Simulation summary

RPBE//rev-vdW-DF2 run on reaction Ir(EtCp)(chd)* → Ir(cyclo[C(CHCH3)CHCHCHCH])(chd)* + H* on Ir(211) precovered with 5.5 H per nm², 1.82 nm² cell, chd: 1,3-cyclohexadiene (remark: an adsorbate's ring lies on the surface, and has nearly left its metal) finished: forward activation barrier from the adsorbed reactant = 0.90 eV
r2SCAN+rVV10//rev-vdW-DF2 run on reaction Ru(CH2CHCHCH2)(PhEt)* → Ru(cyclo[C(CHCH3)CHCHCHCHCH])(CH2CHCHCH2)* + H* on Ru(0001) precovered with 5.0 O per nm², 1.59 nm² cell, PhEt: ethylbenzene (remark: the same calculation in rev-vdW-DF2 missed its lab check on clean surfaces' barriers; a pose with a barely broken bond is lower; an adsorbed state may be short-lived) finished: forward activation barrier from the adsorbed reactant = 0.44 eV